First-principles data

SevenNet-l3i5 (machine-learned potential) gives SiGe₃N₄O₂ (space group P1) a transverse speed of sound in a polycrystal of 3.913 km/s and an elastic Debye temperature of 539.8 K.
EAM (force field) predicts that FeCoPd4 (space group Cm) has a transverse speed of sound in a polycrystal of 2.179 km/s and an elastic Debye temperature of 305.2 K.